DFT results

DFT-r2SCAN run on tau-Zr2Ni21B6 finished: formation energy from the elements = -0.36 eV/atom
DFT-r2SCAN run on Nb2CrMn (No. 225) finished: formation energy from the elements = 0.09 eV/atom
r2SCAN+rVV10 run on C21H21NO (No. 1) finished: formation energy from the elements = -0.06 eV/atom
r2SCAN+U run on BaHoFe2O5 (No. 51) finished: formation energy from the elements = -2.63 eV/atom
DFT-r2SCAN run on MgTiO3 (No. 140) finished: formation energy from the elements = -2.97 eV/atom; vs experiment: MgTiO3 (R-3): formation enthalpy -1572.6 kJ/mol (298.15 K, solution calorimetry)
r2SCAN+rVV10 run on La2ZnSb4 (No. 115) finished: formation energy from the elements = -0.95 eV/atom
r2SCAN+rVV10 run on Rb3NbBr8 (No. 186) finished: formation energy from the elements = -1.48 eV/atom
DFT-r2SCAN run on NaCuHfTe2S (No. 63) finished: formation energy from the elements = -0.98 eV/atom
DFT-r2SCAN run on Tl2U3OsO12 (No. 8) finished: formation energy from the elements = -2.48 eV/atom
DFT-r2SCAN run on MnPd9Al2 (No. 123) finished: formation energy from the elements = -0.52 eV/atom
r2SCAN+rVV10 run on ZnAl2Te3Se (P1) finished: formation energy from the elements = -0.65 eV/atom
r2SCAN+rVV10 run on Ba8P5At (No. 82) finished: formation energy from the elements = -1.37 eV/atom
DFT-r2SCAN run on La2Co12As7 (P-6) finished: formation energy from the elements = -0.35 eV/atom
DFT-r2SCAN run on LaPd2Au2Zn (No. 65) finished: formation energy from the elements = -0.69 eV/atom
DFT-r2SCAN run on Sr3Mg7Zn4 (No. 12) finished: formation energy from the elements = -0.13 eV/atom
r2SCAN+rVV10 run on C9H12ClN (P-1) finished: formation energy from the elements = -0.10 eV/atom
DFT-r2SCAN run on Rh2CrGa (No. 225) finished: formation energy from the elements = -0.49 eV/atom
DFT-r2SCAN run on BaYZn2Ge2 (No. 194) finished: formation energy from the elements = -0.66 eV/atom
r2SCAN+rVV10 run on RhPoCl (No. 12) finished: formation energy from the elements = -0.59 eV/atom
r2SCAN+rVV10 run on CsCeVS4 (No. 11) finished: formation energy from the elements = -1.67 eV/atom
DFT-r2SCAN run on La2Ag2As3 (C2/m) finished: formation energy from the elements = -1.02 eV/atom
r2SCAN+rVV10 run on Rb2Pd2Hg (R-3m) finished: formation energy from the elements = -0.14 eV/atom
DFT-r2SCAN run on Rb3NaF4 (I4/mmm) finished: formation energy from the elements = -2.82 eV/atom
r2SCAN+U+rVV10 run on MgNiF6 (No. 166) finished: formation energy from the elements = -2.26 eV/atom
DFT-r2SCAN run on TiMo3B4 (Amm2) finished: formation energy from the elements = -0.69 eV/atom
DFT-r2SCAN run on Ca2RhIrN2 (Pmmm) finished: formation energy from the elements = -0.74 eV/atom
r2SCAN+U run on Y2V2O7 (P-1) finished: formation energy from the elements = -3.17 eV/atom
r2SCAN+rVV10 run on Tl3Bi2ScTe6 (No. 12) finished: formation energy from the elements = -0.59 eV/atom
DFT-r2SCAN run on LaAu4Sn12 (Im-3) finished: formation energy from the elements = -0.21 eV/atom
DFT-r2SCAN run on Sr2Au3Al6 (No. 189) finished: formation energy from the elements = -0.56 eV/atom
r2SCAN+rVV10 run on Cs2RuBr2Cl4 (I4/mmm) finished: formation energy from the elements = -1.48 eV/atom
r2SCAN+rVV10 run on C4O4N4Cl2 (No. 14) finished: formation energy from the elements = 0.11 eV/atom